Relaxed structures from a DFT study of interstitial H in amorphous In-Mg-Zn oxide (In:Mg:Zn = 3:1:2)

They can include metastable forms and reference structures, such as a clean host or a free molecule. Learned potentials proposed many of the starting structures, and made any amorphous part.

A periodic cell (HIn36Mg12O90Zn24, charge -1), relaxed in r2SCAN:
163
Lattice="12.78 0 0 0 12.78 0 0 0 12.78" pbc="T T T"
O 6.625 2.551 0.008
Zn 1.687 4.505 0.334
Zn 8.481 3.284 0.408
In 10.936 4.895 0.427
O 10.467 2.674 0.536
O 8.728 7.886 0.638
Zn 4.717 9.101 0.573
O 9.5 12.548 0.716
O 3.311 3.473 0.837
Mg 7.71 11.434 0.799
O 11.492 6.891 1.003
O 0.796 11.405 0.97
Mg 11.564 11.64 1.147
In 4.401 12.003 1.071
O 8.926 5.03 1.215
In 7.181 6.466 1.2
Mg 1.675 9.721 1.342
O 2.44 6.305 1.417
O 0.03 4.593 1.49
O 3.06 0.629 1.572
In 12.553 2.552 1.733
O 5.678 5.051 1.675
O 5.572 7.874 1.731
O 3.557 10.205 1.783
O 6.298 12.606 1.826
Zn 6.499 1.76 1.901
O 12.071 0.618 2.006
In 9.957 1.079 2.341
O 8.279 2.407 2.3
In 0.526 6.52 2.313
In 9.877 7.505 2.395
O 0.437 8.594 2.387
O 7.858 10.405 2.522
Mg 1.251 12.642 2.452
Zn 3.334 2.789 2.633
In 4.189 6.429 2.652
O 1.483 2.058 3.026
Zn 6.829 8.787 2.989
O 11.248 11.059 2.953
In 9.184 4.14 3.185
O 7.925 7.142 3.175
O 5.218 2.357 3.271
O 10.906 2.846 3.368
O 10.524 5.717 3.412
Zn 6.434 11.516 3.52
O 3.471 4.515 3.718
O 3.252 8.017 3.844
O 1.563 11.076 3.761
O 10.343 8.73 3.982
In 12.521 9.852 3.97
In 3.509 10.145 3.952
In 9.502 10.861 3.989
O 9.699 0.371 4.301
In 5.506 4.194 4.321
O 0.8 5.965 4.318
O 5.643 9.376 4.429
O 4.649 11.977 4.386
O 5.543 6.29 4.478
Zn 5.152 1.097 4.737
O 7.716 4.33 4.688
Zn 11.771 5.51 4.856
Mg 7.461 6.337 4.871
In 1.578 2.027 5.035
Zn 1.747 7.635 4.989
O 7.687 11.412 5.029
Zn 2.411 5.068 5.224
In 10.88 1.989 5.263
Mg 4.577 7.728 5.442
O 3.397 1.339 5.69
O 0.419 8.825 5.71
Zn 8.356 0.311 5.784
O 12.686 1.226 5.824
O 10.451 10.489 5.893
O 6.609 1.243 6.043
In 9.978 8.406 6.075
O 11.371 3.987 6.181
O 2.999 6.652 6.199
O 3.329 9.906 6.215
In 6.544 10.132 6.209
Zn 7.527 3.019 6.28
O 5.269 3.647 6.343
O 11.172 6.673 6.274
O 1.79 3.583 6.411
In 3.644 12.115 6.446
O 8.408 6.914 6.508
O 9.285 2.011 6.561
Zn 1.472 9.957 6.943
In 9.744 5.249 7.096
O 5.63 8.373 7.065
Mg 3.577 2.785 7.228
Mg 12.615 7.64 7.32
O 1.723 11.849 7.339
Zn 0.193 0.3 7.44
O 8.247 9.53 7.37
O 5.431 11.456 7.369
In 0.08 3.953 7.708
O 8.027 4.243 7.758
In 9.852 10.884 7.862
O 8.407 12.536 7.862
Zn 2.756 6.187 8.045
O 10.959 8.659 8.037
Zn 4.136 9.229 8.005
In 6.386 0.393 8.054
O 0.711 6.006 8.131
O 11.203 12.589 8.069
In 5.85 4.402 8.216
O 3.775 0.924 8.3
In 7.316 7.867 8.267
In 9.783 1.305 8.497
O 3.724 4.452 8.531
O 1.004 8.889 8.526
O 6.232 2.379 8.928
O 10.726 5.548 8.939
O 11.265 2.74 9.014
O 6.326 6.184 9.126
O 3.44 7.691 9.142
O 0.731 0.808 9.287
Mg 10.4 7.41 9.413
In 2.431 12.34 9.39
Zn 12.188 9.47 9.486
O 3.687 10.543 9.515
O 1.037 3.755 9.583
O 10.682 10.717 9.839
Mg 12.057 12.199 9.842
Zn 4.609 1.502 9.96
O 8.62 7.407 9.986
O 6.299 8.957 10.031
Zn 10.182 4.023 10.069
O 5.97 0.055 10.16
In 0.011 5.749 10.163
Mg 2.882 4.363 10.334
In 2.241 9.142 10.346
O 0.821 10.92 10.316
O 9.044 1.332 10.493
In 5.015 7.177 10.525
Mg 7.67 5.691 10.55
O 11.911 7.703 10.61
In 5.605 10.851 10.563
In 12.711 2.308 10.652
In 7.302 2.432 10.734
H 6.165 4.125 10.808
O 3.835 2.746 11.111
O 8.63 4.103 11.17
O 11.636 4.424 11.345
O 11.907 0.443 11.493
O 1.55 5.628 11.512
O 4.085 5.57 11.486
Zn 9.841 10.818 11.535
O 2.78 12.66 11.5
In 7.852 8.53 11.623
O 3.862 8.455 11.761
O 8.007 10.584 11.776
O 6.701 6.741 11.911
Zn 0.97 11.909 11.989
Zn 10.161 1.049 12.1
O 1.375 8.717 12.336
Zn 2.666 6.99 12.376
In 2.749 1.685 12.554
O 0.866 2.562 12.569
In 5.08 4.125 12.592
In 12.117 8.454 12.564
O 5.521 10.78 12.639
O 11.117 10.171 12.736

A periodic cell (HIn36Mg12O90Zn24, charge -1), relaxed in HSE06:
163
Lattice="12.78 0 0 0 12.78 0 0 0 12.78" pbc="T T T"
Zn 1.673 4.491 0.311
Zn 8.491 3.299 0.407
In 10.947 4.905 0.449
O 10.487 2.687 0.542
O 8.737 7.858 0.639
Zn 4.707 9.104 0.561
O 9.533 12.559 0.742
O 3.303 3.467 0.823
Mg 7.777 11.439 0.844
O 11.514 6.896 1.032
O 0.798 11.401 0.958
In 4.436 11.993 1.128
O 8.944 5.032 1.225
In 7.184 6.47 1.193
Mg 11.573 11.625 1.181
Mg 1.685 9.723 1.314
O 2.459 6.309 1.416
O 3.069 0.61 1.528
O 0.037 4.585 1.496
O 5.672 5.077 1.636
In 12.569 2.545 1.719
O 5.578 7.884 1.723
O 3.56 10.205 1.794
O 6.326 12.601 1.834
Zn 6.512 1.77 1.901
O 12.088 0.623 2.007
O 8.299 2.402 2.288
In 0.558 6.521 2.303
In 9.979 1.085 2.356
In 9.868 7.49 2.409
O 0.487 8.591 2.394
Mg 1.278 12.633 2.429
O 7.883 10.404 2.549
Zn 3.344 2.828 2.633
In 4.212 6.436 2.648
O 1.504 2.065 3.029
Zn 6.837 8.782 2.991
O 11.268 11.059 2.993
In 9.181 4.13 3.183
O 7.918 7.131 3.168
O 5.229 2.375 3.28
O 10.902 2.845 3.382
O 10.494 5.711 3.434
Zn 6.451 11.501 3.543
O 3.493 4.538 3.72
O 1.585 11.086 3.76
O 3.276 8.015 3.85
In 12.569 9.852 3.945
O 10.328 8.725 3.983
In 3.517 10.139 3.954
In 9.519 10.851 4.014
O 9.707 0.376 4.305
O 0.795 5.972 4.302
In 5.503 4.198 4.359
O 5.658 9.393 4.433
O 4.646 11.98 4.368
O 5.559 6.286 4.48
Zn 5.152 1.102 4.744
O 7.712 4.319 4.676
Zn 11.765 5.516 4.856
Mg 7.479 6.327 4.867
In 1.574 2.006 5.033
Zn 1.757 7.633 4.984
O 7.701 11.404 5.049
Zn 2.401 5.067 5.215
In 10.873 2 5.272
Mg 4.589 7.718 5.438
O 3.387 1.328 5.686
O 0.42 8.829 5.692
Zn 8.363 0.31 5.793
O 12.676 1.243 5.819
O 10.41 10.471 5.925
O 6.617 1.247 6.05
In 9.991 8.4 6.077
O 11.37 3.994 6.203
O 2.998 6.648 6.195
O 3.324 9.916 6.208
In 6.541 10.136 6.22
Zn 7.543 3.017 6.287
O 11.175 6.674 6.28
O 1.78 3.573 6.392
O 5.261 3.648 6.362
In 3.635 12.114 6.438
O 8.421 6.929 6.504
O 9.301 2.003 6.581
Zn 1.465 9.954 6.936
In 9.746 5.266 7.11
O 5.628 8.38 7.062
Mg 3.568 2.779 7.228
Mg 12.609 7.638 7.329
O 5.423 11.481 7.335
O 1.714 11.849 7.315
Zn 0.158 0.271 7.413
O 8.214 9.54 7.405
In 0.086 3.961 7.704
O 8.02 4.265 7.74
In 9.816 10.877 7.88
O 8.405 12.544 7.88
Zn 2.758 6.186 8.044
O 10.954 8.648 8.044
Zn 4.116 9.212 7.992
In 6.393 0.385 8.055
O 0.703 6.001 8.144
O 11.176 12.572 8.068
In 5.849 4.389 8.233
O 3.736 0.933 8.3
In 7.306 7.872 8.271
In 9.785 1.299 8.515
O 3.723 4.446 8.528
O 1.002 8.883 8.518
O 6.243 2.364 8.934
O 10.712 5.555 8.944
O 11.256 2.735 9.039
O 6.319 6.19 9.114
O 3.435 7.69 9.148
O 0.697 0.793 9.254
Mg 10.391 7.409 9.422
In 2.396 12.343 9.363
Zn 12.18 9.464 9.485
O 3.648 10.54 9.498
O 1.026 3.746 9.572
O 10.66 10.712 9.841
Mg 12.039 12.19 9.828
Zn 4.604 1.488 9.948
O 8.609 7.427 9.987
O 6.284 8.968 10.048
O 5.933 0.012 10.122
Zn 10.197 4.036 10.093
In 0.011 5.75 10.167
Mg 2.89 4.351 10.328
In 2.227 9.141 10.337
O 0.794 10.904 10.305
O 9.036 1.36 10.504
Mg 7.663 5.71 10.545
In 5.013 7.18 10.521
In 12.726 2.284 10.623
O 11.904 7.697 10.617
In 5.534 10.839 10.554
In 7.312 2.479 10.728
H 6.164 4.135 10.758
O 3.851 2.741 11.114
O 8.626 4.13 11.172
O 11.633 4.475 11.366
O 2.706 12.706 11.439
O 11.906 0.442 11.472
O 1.563 5.613 11.49
O 4.099 5.562 11.465
In 7.844 8.528 11.633
Zn 9.86 10.79 11.555
O 3.848 8.444 11.751
O 6.697 6.754 11.907
O 8.034 10.553 11.854
Zn 0.931 11.936 11.972
Zn 10.173 1.06 12.11
O 1.364 8.704 12.318
Zn 2.669 6.973 12.365
In 2.752 1.683 12.54
O 0.865 2.551 12.547
In 5.067 4.127 12.587
In 12.116 8.441 12.563
O 5.459 10.792 12.611
O 6.626 2.58 12.777
O 11.134 10.155 12.766

A periodic cell (HIn36Mg12O90Zn24, charge -1), relaxed in r2SCAN:
163
Lattice="12.78 0 0 0 12.78 0 0 0 12.78" pbc="T T T"
Zn 1.57 4.486 0.223
O 5.665 2.108 0.271
Zn 8.501 3.203 0.281
In 10.89 4.915 0.425
O 10.526 2.753 0.604
O 8.704 7.875 0.616
Zn 4.673 9.11 0.573
Mg 7.711 11.431 0.821
O 3.07 3.435 0.864
O 11.464 6.904 0.948
In 4.374 12.042 0.941
O 9.541 12.432 0.874
O 0.771 11.424 1.016
O 8.801 4.954 1.093
In 7.136 6.43 1.161
Mg 11.539 11.637 1.179
O 0.016 4.601 1.442
O 2.401 6.345 1.436
O 3.013 0.618 1.617
In 12.483 2.555 1.711
O 5.612 5.027 1.698
O 5.539 7.846 1.706
Mg 1.641 9.851 1.76
O 3.594 10.249 1.799
O 6.249 12.506 1.872
O 12.04 0.612 2.025
Zn 6.424 1.659 2.075
O 8.202 2.37 2.228
In 0.47 6.488 2.321
In 9.923 1.068 2.392
In 9.844 7.515 2.358
O 0.316 8.556 2.396
O 7.867 10.335 2.504
Mg 1.207 12.683 2.472
Zn 3.258 2.723 2.645
In 4.147 6.454 2.67
Zn 6.818 8.744 2.955
O 11.247 11.009 2.957
O 1.399 2.04 3.063
In 9.114 4.114 3.096
O 7.899 7.077 3.129
O 10.522 5.669 3.253
O 5.118 2.331 3.356
O 10.837 2.839 3.37
Zn 6.389 11.447 3.521
O 1.539 10.932 3.636
O 3.422 4.524 3.687
O 3.232 8.065 3.827
In 9.474 10.847 3.949
O 10.287 8.691 3.974
In 3.556 10.187 3.992
In 12.405 9.791 4.061
O 9.718 0.326 4.319
In 5.45 4.202 4.3
O 0.764 5.972 4.322
O 5.658 9.389 4.407
O 5.509 6.301 4.469
O 4.647 11.976 4.519
O 7.668 4.311 4.613
Zn 5.114 1.1 4.833
Zn 11.702 5.502 4.781
Mg 7.431 6.312 4.844
Zn 1.738 7.641 4.969
O 7.679 11.403 4.995
In 1.565 2.041 5.065
Zn 2.382 5.07 5.209
In 10.905 1.993 5.257
Mg 4.564 7.746 5.438
O 0.439 8.826 5.738
Zn 8.375 0.28 5.787
O 3.351 1.325 5.762
O 10.519 10.46 5.829
O 12.695 1.242 5.897
O 6.611 1.223 6.094
O 11.357 4.018 6.114
In 9.935 8.399 6.073
Zn 7.539 3.007 6.216
O 2.995 6.66 6.163
O 11.156 6.692 6.2
O 3.342 9.902 6.237
In 6.576 10.135 6.204
O 5.262 3.611 6.307
O 1.785 3.605 6.417
O 9.285 2.006 6.489
O 8.381 6.897 6.471
In 3.674 12.115 6.561
In 9.738 5.258 7.048
O 5.66 8.364 7.037
Zn 1.497 9.959 6.967
Mg 3.584 2.767 7.244
Mg 12.594 7.63 7.288
O 8.303 9.502 7.316
O 5.471 11.393 7.432
O 1.743 11.843 7.419
Zn 0.256 0.33 7.523
In 0.071 3.997 7.68
O 7.999 4.252 7.661
In 9.927 10.881 7.811
O 8.437 12.448 7.776
Zn 2.755 6.174 8.002
O 10.995 8.682 8.012
Zn 4.206 9.238 8.003
In 6.419 0.379 8.06
In 5.841 4.437 8.146
O 0.716 6.032 8.103
O 11.252 12.6 8.055
In 7.334 7.877 8.254
O 3.847 0.875 8.353
In 9.849 1.326 8.432
O 3.711 4.454 8.442
O 1.035 8.855 8.522
O 11.34 2.877 8.85
O 10.715 5.66 8.867
O 6.143 2.524 9.075
O 6.387 6.168 9.114
O 3.498 7.647 9.111
O 0.767 0.803 9.424
Mg 10.449 7.485 9.437
Zn 12.24 9.492 9.476
O 3.698 10.513 9.519
In 2.484 12.362 9.486
O 1.032 3.821 9.604
O 10.722 10.705 9.806
Mg 12.048 12.236 9.908
Zn 10.232 4.142 9.96
O 8.661 7.52 9.984
O 6.28 8.933 10.017
O 6.042 0.021 10.107
Zn 4.739 1.512 10.076
In 7.964 2.282 10.104
In 0.105 5.791 10.163
Mg 2.93 4.267 10.252
In 2.297 9.063 10.267
O 0.85 10.925 10.292
Mg 7.759 5.821 10.502
In 5.018 7.082 10.533
In 5.626 10.845 10.528
In 12.611 2.379 10.605
O 11.997 7.732 10.631
O 8.566 4.158 10.954
O 11.262 0.784 11.055
O 3.589 2.589 11.059
O 4.46 5.185 11.179
O 11.623 4.531 11.315
O 1.734 5.7 11.475
Zn 9.851 10.792 11.479
In 7.814 8.575 11.632
O 2.952 12.439 11.653
O 3.855 8.321 11.772
O 8.026 10.625 11.768
O 6.717 6.751 11.884
O 8.005 1.636 12.075
Zn 1.319 11.31 12.078
Zn 9.875 1.015 12.261
O 1.4 8.928 12.345
H 6.465 1.823 12.525
O 0.743 2.475 12.527
Zn 2.473 7.191 12.511
In 2.616 1.574 12.559
In 12.152 8.504 12.61
O 11.191 10.246 12.65
O 5.521 10.73 12.598
In 4.853 4.026 12.77

A periodic cell (HIn36Mg12O90Zn24, charge -1), relaxed in HSE06:
163
Lattice="12.78 0 0 0 12.78 0 0 0 12.78" pbc="T T T"
Zn 1.545 4.442 0.182
O 5.727 2.178 0.287
Zn 8.521 3.198 0.288
In 10.905 4.924 0.445
O 10.554 2.768 0.619
O 8.717 7.845 0.618
Zn 4.666 9.108 0.559
O 3.068 3.432 0.852
Mg 7.781 11.437 0.873
O 9.578 12.445 0.895
O 11.492 6.905 0.97
O 0.776 11.402 1.009
In 4.409 12.027 1.007
O 8.816 4.948 1.095
In 7.148 6.434 1.157
Mg 11.552 11.616 1.208
O 0.03 4.593 1.447
O 2.436 6.373 1.443
O 3.018 0.592 1.567
In 12.503 2.549 1.703
O 5.606 5.062 1.662
O 5.561 7.864 1.699
Mg 1.66 9.862 1.779
O 3.611 10.241 1.822
O 6.276 12.5 1.891
O 12.068 0.614 2.019
Zn 6.438 1.671 2.083
O 8.233 2.354 2.232
In 0.516 6.483 2.305
In 9.955 1.064 2.412
In 9.845 7.504 2.368
O 0.368 8.544 2.405
O 7.902 10.339 2.537
Mg 1.226 12.672 2.45
Zn 3.263 2.781 2.649
In 4.178 6.472 2.666
Zn 6.833 8.746 2.96
O 11.267 11.025 3.002
O 1.429 2.038 3.068
In 9.12 4.1 3.088
O 7.904 7.079 3.127
O 10.498 5.661 3.263
O 5.126 2.348 3.364
O 10.846 2.834 3.378
O 1.558 10.927 3.631
Zn 6.4 11.432 3.55
O 3.444 4.55 3.692
O 3.261 8.063 3.846
O 10.313 8.685 3.97
In 12.428 9.762 4.029
In 3.565 10.18 4.008
In 9.493 10.85 3.979
O 9.724 0.331 4.325
In 5.449 4.208 4.328
O 0.762 5.978 4.304
O 5.676 9.414 4.412
O 5.529 6.299 4.469
O 4.631 11.982 4.515
O 7.666 4.303 4.59
Zn 5.104 1.109 4.841
Zn 11.699 5.517 4.779
Mg 7.451 6.303 4.836
Zn 1.748 7.637 4.968
O 7.688 11.396 5.016
In 1.557 2.018 5.067
Zn 2.368 5.066 5.202
In 10.9 2.011 5.263
Mg 4.575 7.728 5.44
O 0.434 8.824 5.724
Zn 8.375 0.281 5.792
O 3.339 1.321 5.765
O 12.679 1.25 5.883
O 10.467 10.447 5.863
O 6.609 1.231 6.1
O 11.349 4.032 6.126
In 9.941 8.4 6.077
Zn 7.551 3.008 6.21
O 2.995 6.651 6.164
O 11.152 6.698 6.205
O 3.333 9.913 6.237
In 6.575 10.138 6.22
O 5.245 3.618 6.315
O 1.763 3.595 6.402
O 9.294 2.005 6.492
O 8.391 6.914 6.46
In 3.665 12.118 6.562
O 5.656 8.369 7.036
Zn 1.483 9.958 6.958
In 9.735 5.274 7.053
Mg 3.57 2.765 7.243
Mg 12.585 7.631 7.297
O 8.276 9.499 7.346
O 5.462 11.416 7.407
O 1.728 11.846 7.39
Zn 0.214 0.305 7.497
O 7.985 4.281 7.625
In 0.065 3.998 7.682
In 9.885 10.879 7.832
O 8.427 12.453 7.78
Zn 2.75 6.167 8.003
O 10.987 8.679 8.019
Zn 4.178 9.215 7.989
In 6.431 0.371 8.055
O 0.7 6.024 8.117
O 11.215 12.593 8.056
In 5.841 4.422 8.151
In 7.318 7.877 8.259
O 3.8 0.879 8.353
In 9.843 1.338 8.431
O 3.712 4.443 8.444
O 1.028 8.853 8.515
O 11.344 2.885 8.852
O 10.688 5.664 8.866
O 6.157 2.513 9.069
O 6.375 6.165 9.107
O 3.489 7.641 9.117
O 0.732 0.797 9.386
Mg 10.432 7.482 9.434
Zn 12.225 9.489 9.476
O 3.657 10.506 9.498
In 2.436 12.361 9.455
O 1.026 3.816 9.603
O 10.689 10.704 9.813
Mg 12.018 12.236 9.896
Zn 4.725 1.505 10.043
Zn 10.235 4.15 9.973
O 8.644 7.531 9.983
O 6.27 8.947 10.029
In 7.969 2.285 10.105
O 6.014 12.771 10.075
Mg 2.934 4.261 10.249
In 0.093 5.786 10.166
In 2.281 9.055 10.254
O 0.804 10.919 10.279
Mg 7.75 5.83 10.496
In 5.018 7.088 10.53
In 5.555 10.839 10.513
In 12.62 2.359 10.582
O 11.975 7.718 10.627
O 8.545 4.163 10.93
O 11.278 0.786 11.062
O 3.627 2.603 11.075
O 4.441 5.209 11.184
O 11.611 4.56 11.329
O 1.715 5.686 11.47
Zn 9.862 10.767 11.507
In 7.809 8.568 11.641
O 2.875 12.477 11.575
O 3.85 8.312 11.762
O 6.718 6.758 11.881
O 8.046 10.587 11.855
O 8.034 1.64 12.063
Zn 1.308 11.328 12.059
Zn 9.905 1.03 12.28
O 1.386 8.89 12.286
In 2.631 1.57 12.539
H 6.505 1.875 12.53
O 0.755 2.468 12.506
Zn 2.479 7.166 12.493
In 12.154 8.486 12.592
O 5.446 10.751 12.564
O 11.186 10.212 12.696
In 4.839 4.045 12.762

A periodic cell (In36Mg12O90Zn24), relaxed in r2SCAN:
162
Lattice="12.78 0 0 0 12.78 0 0 0 12.78" pbc="T T T"
O 6.237 2.763 0.014
In 4.798 4.214 0.045
Zn 1.505 4.412 0.145
Zn 8.417 3.025 0.325
In 10.881 4.839 0.42
Zn 4.702 9.101 0.521
O 10.572 2.646 0.623
O 8.726 7.834 0.603
O 3.034 3.423 0.83
Mg 7.813 11.604 0.765
O 11.487 6.839 0.929
In 4.391 12.015 0.918
O 9.748 12.358 0.903
O 0.86 11.38 1.019
O 8.807 4.865 1.051
In 7.176 6.417 1.193
Mg 11.636 11.559 1.248
O 0.024 4.556 1.428
O 2.463 6.383 1.394
O 3.065 0.638 1.543
In 12.539 2.526 1.737
O 5.603 7.899 1.687
Mg 1.728 9.779 1.712
Zn 6.422 1.771 1.806
O 5.604 5.099 1.804
O 3.661 10.235 1.797
O 6.267 12.609 1.759
O 12.15 0.578 2.023
O 8.251 2.297 2.285
In 0.535 6.458 2.261
In 9.887 7.508 2.347
O 0.344 8.535 2.326
In 10.016 1.048 2.389
O 7.88 10.466 2.513
Mg 1.301 12.653 2.451
Zn 3.281 2.749 2.623
In 4.176 6.534 2.672
Zn 6.859 8.821 2.936
O 1.458 2.002 3.073
In 9.143 4.077 3.071
O 7.932 7.141 3.136
O 11.315 11.072 3.062
O 5.178 2.352 3.237
O 10.508 5.658 3.241
O 10.904 2.83 3.383
Zn 6.46 11.579 3.476
O 1.608 10.911 3.625
O 3.441 4.534 3.65
O 3.244 8.089 3.838
O 10.347 8.713 3.954
In 12.481 9.743 3.993
In 3.625 10.201 3.984
In 9.504 10.867 3.979
In 5.489 4.228 4.21
O 9.788 0.368 4.341
O 0.768 5.994 4.285
O 5.691 9.374 4.43
O 5.534 6.316 4.482
O 4.732 12 4.484
O 7.704 4.329 4.589
Zn 5.148 1.146 4.743
Zn 11.699 5.561 4.756
Mg 7.455 6.344 4.837
Zn 1.747 7.645 4.968
O 7.692 11.47 5.041
In 1.571 2.063 5.065
Zn 2.425 5.113 5.152
In 10.878 2.054 5.301
Mg 4.597 7.745 5.444
Zn 8.358 0.376 5.682
O 3.386 1.341 5.683
O 0.44 8.834 5.725
O 10.374 10.482 5.899
O 6.629 1.273 6.074
O 11.284 4.082 6.089
In 9.927 8.434 6.067
O 12.703 1.623 6.178
Zn 7.581 3.039 6.178
O 5.255 3.645 6.25
O 3.003 6.683 6.165
O 11.144 6.728 6.193
O 3.379 9.965 6.236
In 6.536 10.18 6.214
O 1.849 3.667 6.361
O 8.371 6.975 6.485
In 3.707 12.162 6.543
O 9.281 1.91 6.591
Zn 1.507 9.968 6.935
In 9.738 5.325 7.062
O 5.643 8.387 7.062
Mg 3.583 2.832 7.158
Mg 12.581 7.647 7.283
O 8.205 9.596 7.426
O 1.741 11.855 7.357
Zn 0.269 0.302 7.5
O 5.522 11.522 7.461
In 0.07 3.925 7.558
O 8.001 4.296 7.595
In 9.855 10.863 7.909
O 0.657 5.996 8.05
Zn 2.709 6.144 7.981
O 10.951 8.682 8.024
Zn 4.135 9.186 7.982
O 11.307 12.465 7.986
In 6.495 0.48 8.082
In 5.874 4.436 8.083
O 3.682 0.917 8.267
In 7.306 7.895 8.287
O 8.49 12.622 8.312
In 10.02 1.246 8.508
O 3.736 4.444 8.476
O 1.027 8.862 8.49
O 11.187 2.929 8.799
O 6.157 2.489 9.031
O 10.604 5.658 8.95
O 6.364 6.131 9.139
O 3.464 7.615 9.092
O 0.702 0.786 9.447
In 2.401 12.308 9.448
O 0.966 3.782 9.5
Mg 10.378 7.515 9.464
Zn 12.226 9.464 9.474
O 3.666 10.504 9.466
Zn 4.468 1.57 9.865
O 10.708 10.673 9.87
Mg 12.028 12.188 9.883
Zn 10.013 4.071 9.953
O 8.594 7.476 10.02
O 6.265 8.955 10.034
In 12.705 5.731 10.075
O 5.919 0.146 10.162
Mg 2.839 4.321 10.248
In 2.28 9.022 10.261
O 0.82 10.912 10.272
In 12.537 2.41 10.543
Mg 7.739 5.719 10.531
In 5.025 7.109 10.501
In 5.569 10.887 10.465
O 10.978 0.904 10.631
O 11.959 7.715 10.607
In 7.031 2.099 10.89
O 8.342 3.887 10.868
O 3.651 2.692 11.083
O 11.492 4.41 11.265
O 4.1 5.453 11.385
O 1.497 5.653 11.447
Zn 9.883 10.684 11.582
O 2.914 12.461 11.573
O 3.864 8.345 11.732
In 7.761 8.552 11.662
O 8.052 10.587 11.824
O 6.687 6.666 11.903
Zn 1.329 11.237 12.061
O 8.227 1.195 12.196
Zn 10.1 0.934 12.278
O 1.439 8.905 12.296
Zn 2.616 6.987 12.36
In 2.602 1.572 12.491
O 0.702 2.417 12.453
O 5.473 10.741 12.512
In 12.22 8.424 12.594
O 11.293 10.194 12.685
